We ran r2SCAN with HSE06 band edges on V_F in Ba2ScO3F [I4mm, no. 107] and found that its trap level Et − Ev (+1/0) is 3.14 eV, its trap depth Ec − Et (+1/0) is 1.90 eV, its trap level Et − Ev (0/-1) is 4.46 eV and its trap depth Ec − Et (0/-1) is 0.58 eV.
We ran HSE06 on interstitial H in La2Zr2O7 [C2/m] and found that its trap level Et − Ev (+1/-1) is 4.01 eV and its trap depth Ec − Et (+1/-1) is 1.63 eV.
We ran r2SCAN+rVV10 with HSE06 band edges on Si on Al's site in AgMg2AlTe4 [I-42m] and found that its trap level Et − Ev (+1/0) is 1.68 eV, its trap depth Ec − Et (+1/0) is 0.99 eV, its trap level Et − Ev (0/-1) is 1.86 eV and its trap depth Ec − Et (0/-1) is 0.82 eV.
When interstitial Al in InAl2P3 [Cc] is calculated with r2SCAN with HSE06 band edges (remark: further charges may be stable), the trap level Et − Ev (+3/+2) is 1.20 eV, the trap depth Ec − Et (+3/+2) is 1.12 eV, the trap level Et − Ev (+2/+1) is 1.58 eV, the trap depth Ec − Et (+2/+1) is 0.73 eV, the trap level Et − Ev (+1/0) is 2.28 eV and the trap depth Ec − Et (+1/0) is 0.04 eV.
We ran HSE06 on the N_Se–Li_Zn center in zinc selenide and found that its trap level Et − Ev (-1/-2) is 1.00 eV and its trap depth Ec − Et (-1/-2) is 1.42 eV.
When Li_Cd in Mg5CdO6 [C2/m, no. 12] is calculated with r2SCAN with HSE06 band edges (remark: further charges may be stable), the trap level Et − Ev (0/-1) is 0.65 eV and the trap depth Ec − Et (0/-1) is 3.91 eV.
When Al_Mg in magnesium cyanamide [R-3m, no. 166] is calculated with r2SCAN with HSE06 band edges, the trap level Et − Ev (+1/0) is 3.45 eV, the trap depth Ec − Et (+1/0) is 1.63 eV, the trap level Et − Ev (-1/-2) is 4.78 eV and the trap depth Ec − Et (-1/-2) is 0.30 eV.
When In_Cd in Cd3Se2S [Cc, no. 9] (site 4a at 0.0 0.24 0.51) is calculated with r2SCAN+rVV10 with HSE06 band edges, the trap level Et − Ev (+1/0) is 1.67 eV and the trap depth Ec − Et (+1/0) is 0.02 eV.
We ran r2SCAN with HSE06 band edges on V_O in SrCa3O4 [Pm-3m, no. 221] (site 3d at 0.5 0 0) (remark: further charges may be stable) and found that its trap level Et − Ev (+2/+1) is 2.10 eV, its trap depth Ec − Et (+2/+1) is 2.92 eV, its trap level Et − Ev (+1/0) is 3.85 eV and its trap depth Ec − Et (+1/0) is 1.18 eV.
We ran DD-RSH-CAM on V_F in Mg2(SeO3)F2 [Pnma, no. 62] (remark: further charges may be stable) and found that its trap level Et − Ev (+1/0) is 6.57 eV, its trap depth Ec − Et (+1/0) is 2.56 eV, its trap level Et − Ev (0/-1) is 7.17 eV and its trap depth Ec − Et (0/-1) is 1.96 eV.
When V_Hf in Hf3O3N2 [Cm, no. 8] (site 2a at 0.06 0 0.69) is calculated with HSE06, the trap level Et − Ev (+4/+2) is 0.72 eV, the trap depth Ec − Et (+4/+2) is 3.83 eV, the trap level Et − Ev (+2/+1) is 1.22 eV and the trap depth Ec − Et (+2/+1) is 3.33 eV.
We ran r2SCAN on a vacancy of O next to a vacancy of O in alpha-quartz GeO2 [P3121] (remark: v_O–v_O(+4) may not be converged; v_O–v_O(+2) may not be converged) and found that its trap level Et − Ev (+4/+2) is 1.36 eV.
When C on N's site in SrNH [Pnma] is calculated with HSE06, the trap level Et − Ev (+3/+2) is 0.92 eV, the trap depth Ec − Et (+3/+2) is 2.25 eV, the trap level Et − Ev (0/-1) is 1.67 eV and the trap depth Ec − Et (0/-1) is 1.50 eV.
When F on Se's site in CsCdAsSe3 [P21/c] (site 4e at 0.21 0.11 0.47) is calculated with HSE06 (remark: further charges may be stable), the trap level Et − Ev (+1/-1) is 1.67 eV and the trap depth Ec − Et (+1/-1) is 1.16 eV.
We ran HSE06 on V_Te in wurtzite beryllium telluride [P63mc, no. 186] (remark: further charges may be stable) and found that its trap level Et − Ev (+2/+1) is 1.21 eV, its trap depth Ec − Et (+2/+1) is 1.71 eV, its trap level Et − Ev (+1/0) is 1.32 eV, its trap depth Ec − Et (+1/0) is 1.60 eV, its trap level Et − Ev (0/-2) is 1.99 eV and its trap depth Ec − Et (0/-2) is 0.93 eV.
When La_Hf in polar orthorhombic hafnium oxide [Pca21, no. 29] is calculated with r2SCAN, the trap level Et − Ev (0/-1) is 0.15 eV.
We ran HSE06 on V_O in Ruddlesden–Popper Ba3Sn2O7 (site 2b at 0 0 0.5) (remark: further charges may be stable) and found that its trap level Et − Ev (+2/+1) is 2.66 eV, its trap depth Ec − Et (+2/+1) is 0.88 eV, its trap level Et − Ev (+1/0) is 2.69 eV and its trap depth Ec − Et (+1/0) is 0.85 eV.
We ran r2SCAN with HSE06 band edges on V_Sr in Aurivillius-phase strontium bismuth niobate [Cmc21, no. 36] (remark: further charges may be stable) and found that its trap level Et − Ev (+3/+2) is 0.62 eV, its trap depth Ec − Et (+3/+2) is 3.02 eV, its trap level Et − Ev (+2/-2) is 0.88 eV and its trap depth Ec − Et (+2/-2) is 2.76 eV.
When Hg on Se's site in HgRh2Se4 [Fd-3m] is calculated with r2SCAN with HSE06 band edges (remark: further charges may be stable), the trap level Et − Ev (+2/+1) is 0.78 eV and the trap depth Ec − Et (+2/+1) is 0.17 eV.
When C_P in chalcopyrite magnesium silicon phosphide is calculated with r2SCAN with HSE06 band edges (remark: further charges may be stable), the trap level Et − Ev (0/-1) is 0.35 eV and the trap depth Ec − Et (0/-1) is 1.65 eV.
We ran HSE06 on V_Cu in Cu6As4S9 [P1, no. 1] (site 1a at 0 0 0) and found that its trap level Et − Ev (0/-1) is 0.04 eV and its trap depth Ec − Et (0/-1) is 1.07 eV.
We ran r2SCAN with HSE06 band edges on Cu_i in CuPN2 [I-42d, no. 122] (remark: further charges may be stable) and found that its trap level Et − Ev (+1/-1) is 3.16 eV and its trap depth Ec − Et (+1/-1) is 0.13 eV.
When Mg_Sc in wolframite-type scandium tantalate [P2/c, no. 13] is calculated with DD-RSH-CAM, the trap level Et − Ev (+3/+2) is 1.22 eV, the trap depth Ec − Et (+3/+2) is 5.86 eV, the trap level Et − Ev (0/-1) is 1.84 eV and the trap depth Ec − Et (0/-1) is 5.24 eV.
We ran PBE0 on the C_Al–C_Al center in α-alumina [R-3c, no. 167] and found that its trap level Et − Ev (+4/+3) is 0.44 eV and its trap level Et − Ev (+3/+2) is 0.63 eV.